## AlTi (P4/mmm, No. 123), L10 structure, in uniaxial strain normal to (100), lateral lattice held
r2SCAN results
remark: run without spin, though a magnetic state lies lower at the highest stress; past the first instability in r2SCAN
normal stress σ along the in-plane [010] direction at the highest point of the stress-strain curve (σ > 0 in tension): 10.6 GPa
in-plane normal stress perpendicular to [010] at maximum stress (tension positive): 11.6 GPa
smallest titanium–titanium separation at maximum stress between atoms that were neighbours at zero strain: 3.21 Å
longest Ti–Ti bond length at peak stress (bonds as defined in the unstrained crystal): 3.21 Å
smallest aluminum–aluminum separation at maximum stress between atoms that were neighbours at zero strain: 3.21 Å
longest Al–Al bond length at peak stress (bonds as defined in the unstrained crystal): 3.21 Å